| Compound | Symmetry | Method | Result |
|---|---|---|---|
| InTeSe3 | P21/m | r2SCAN+rVV10 | ⟨q_Bader⟩(In) 1.21 e; ⟨q_Bader⟩(Te) 0.67 e; ⟨q_Bader⟩(Se) -0.62 e |
| Li2In2Te3S | C2 | r2SCAN+rVV10 | electron effective mass at 8° from [10−1] 0.23 m_0; electron m* (∥ b) 0.28 m_0; electron effective mass in a direction tilted 27 degrees from the perpendicular to the ab plane 0.35 m_0 |
| RbGeBr3 | R3m | r2SCAN+rVV10 | energy spacing of the two uppermost valence bands 2.32 eV |
| V3NiAu | I4mm | r2SCAN | magnetization M 0.00 μ_B/atom |